At the DFT-HSE06 level, Sr5Mn5O13 (space group P4/m) shows a computed minimum direct band gap of 2.01 eV. According to PBE0, rhombohedral Ca7ZnZr8(BO3)16 (space group No. 148) has an E_form of -3.00 eV per atom. At the DFT-r2SCAN level, a (110)-oriented surface of tetragonal Al8Ge (space group No. 139) shows a surface formation energy of 0.91 J/m^2. At the DFT-HSE06 level, orthorhombic Cd3O2S (space group No. 36) shows a computed minimum direct band gap of 1.46 eV, a computed fundamental gap including spin–orbit effects of 1.46 eV, a mass density of 5.90 g cm⁻³ and an E_compound − E_competing phases of 26 meV per atom. According to r2SCAN+rVV10, NaSn(HPO4)F (space group P21/c) has an exfoliation energy of 34.5 meV/Å² and an E_exf (no vdW term) of 21.6 meV/Å². At the DFT-r2SCAN level, monoclinic V12O29 (space group No. 12) shows a mass density of 3.59 g cm⁻³, an E_compound − E_competing phases of 28 meV per atom, an atomisation energy per atom of 5.85 eV per atom and an electronic DOS g(E_F) of 0.12 per eV per atom. At the DFT-r2SCAN level, orthorhombic Y11Mg9Cu4 (space group No. 65) shows an atomic volume of 25.2 Å^3/atom. At the r2SCAN+rVV10, against HSE06's band edges level, H_{i} in monoclinic BiSbTe3 (space group No. 10) shows a distance of the deepest charge transition level from the closer band edge of 0.14 eV, a donor ionisation energy (E_C − E_D) of 0.14 eV, an acceptor energy level E_A measured from the top of the valence band of 0.50 eV and a formation energy of H_i⁺ at the VBM of 1.28 eV. At the DFT-r2SCAN level, orthorhombic LiCrTiO4 (space group No. 74) shows an E_form of -2.82 eV per atom. At the DFT-r2SCAN level, tetragonal Y4ZrN5 (space group No. 87) shows a mass density of 6.13 g cm⁻³, an E_compound − E_competing phases of 9 meV per atom, an atomisation energy per atom of 6.58 eV per atom and an electronic DOS g(E_F) of 0.15 per eV per atom. At the DFT-r2SCAN level, a (170)-oriented surface of orthorhombic TiWB (space group No. 63) shows a surface formation energy of 3.32 J/m^2. At the HSE06+D3 level, trigonal Pb2Sb2Te4S (space group No. 164) shows a total magnetic moment per atom of 0.00 μB per atom.